With PBEsol, we obtain for a neutral missing gallium atom in InGaCu₂O₄ [P-3m1, No. 164] (cell size N_atoms = 32) a theoretical largest spacing between adjacent energy levels near the Fermi level of 0.289 eV and a theoretical electronic gap between occupied and empty levels of 0.000 eV.
With PBEsol, we obtain for Zn substituting for Al in AlCu [R-3m] (1 in 16) a substitution energy E_sub of 0.16 eV.